the (100) tetragonal Ni₂CoSi₆ surface (#139) (5.7 Å film) was studied in PBE, where its surface energy σ equals 1.48 J/m2.
Within PBE, the (112̄0) trigonal AlGaInAs₃ surface (#156) (6.2 Å film) is found to have a surface energy σ of 0.56 J/m2.
Within LDA, the (001) rutile vanadium dioxide surface (#136) (5.4 Å film) is found to have a surface energy σ of 1.53 J/m2.
Within r²SCAN, the (101) tetragonal CoTa₂ surface (#140) (9.7 Å film) (remark: doubtful: it includes the strain energy of another functional's geometry) is found to have a surface energy σ of 2.99 J/m2.
the (110) fcc gold surface (13.0 Å film) was studied in PW91 (remark: doubtful: it includes the strain energy of another functional's geometry), where its surface energy σ equals 0.88 J/m2. In experiments on Au (fcc, Fm-3m), the mean surface energy is 1.4 J/m².
The (11-20) surface of HfWN2 (P-6m2) (8.8 Å film) was studied in PET-MAD-S 1.6 (machine-learned potential), where its surface energy σ equals 2.68 J/m2.
Within PET-MAD-S 1.6 (machine-learned potential), the (110) surface of B2 LuAu (Pm-3m) (10.0 Å film) is found to have a surface energy σ of 1.31 J/m2.
the (010) orthorhombic dicalcium germanide surface (#62) (7.2 Å film) was studied in PET-OMat-S (machine-learned potential), where its surface energy σ equals 0.71 J/m2.
Within SevenNet-l3i5 (machine-learned potential), the (0001) hexagonal Hg₃Li surface (#194) (7.1 Å film) is found to have a surface energy σ of 0.18 J/m2.
Within r²SCAN, the (112̄0) hexagonal lanthanum oxide surface (#164) (9.8 Å film) is found to have a surface energy σ of 1.15 J/m2.
Within LDA, the (001) surface of Co2Ni3 (Immm) (12.2 Å film) (remark: doubtful: it includes the strain energy of another functional's geometry) is found to have a surface energy σ of 3.66 J/m2.
Within RPBE, the (11-20) surface of CoCu (P-6m2) (8.6 Å film) (remark: doubtful: it includes the strain energy of another functional's geometry) is found to have a surface energy σ of 1.65 J/m2.